Within PBEsol on rescaled r²SCAN geometries, a free-standing 0.98 nm diameter [2-1-10] nanowire of trigonal Pt₂Al₃ (P-3m1, no. 164) (20-atom Al₁₂Pt₈ repeat unit, axial transport at 300 K) (remark: not checked against measurements; partly reconstructed from the ideal cut) is found to have a conductance in the ballistic limit of 8.07 G₀, a Sharvin conductance per unit area of 0.828 ×10¹⁵ S/m², a Sharvin conductance per unit area relative to the bulk value of 1.71 and a conductivity normalised by its bulk value at the same constant τ of 1.06.
Within DFT-r2SCAN, a free-standing 0.44 nm diameter [100] nanowire of cubic hafnium mononitride (Fm-3m, no. 225) (6-atom Hf₃N₃ repeat unit, axial transport at 300 K) (remark: not checked against measurements; magnetic here, unlike the bulk, perhaps spuriously; another spin state competes) is found to have a conductance in the ballistic limit of 1.40 G₀, a Sharvin conductance per unit area of 0.713 ×10¹⁵ S/m², a Sharvin conductance per unit area relative to the bulk value of 0.666, a conductivity normalised by its bulk value at the same constant τ of 0.330 and a fraction of the ballistic conductance carried by the more conductive spin channel of 64 %.
A free-standing 0.43 nm diameter [111] nanowire of cubic tantalum monocarbide (Fm-3m, no. 225) (10-atom Ta₅C₅ repeat unit, axial transport at 300 K) was studied in PBEsol + non-self-consistent spin-orbit coupling on rescaled r²SCAN geometries (remark: not checked against measurements; partly reconstructed from the ideal cut; very sensitive to the Fermi level; run without spin, though it may be magnetic), where its Sharvin conductance at a Fermi-level offset of -0.2 eV equals 1.99 G₀, its Sharvin conductance at a Fermi-level offset of -0.1 eV equals 1.82 G₀, its Sharvin conductance at a Fermi-level offset of +0.1 eV equals 1.00 G₀ and its Sharvin conductance at a Fermi-level offset of +0.2 eV equals 0.999 G₀.
A free-standing 1 nm diameter [0001] nanowire of hexagonal tantalum disilicide (P6₂22, no. 180) (36-atom Ta₁₂Si₂₄ repeat unit, axial transport at 300 K) was studied in RPBE on rescaled r²SCAN geometries (remark: not checked against measurements; partly reconstructed from the ideal cut), where its Sharvin conductance at a Fermi-level offset of -0.2 eV equals 2.35 G₀, its Sharvin conductance at a Fermi-level offset of -0.1 eV equals 2.24 G₀, its Sharvin conductance at a Fermi-level offset of +0.1 eV equals 2.09 G₀ and its Sharvin conductance at a Fermi-level offset of +0.2 eV equals 2.92 G₀.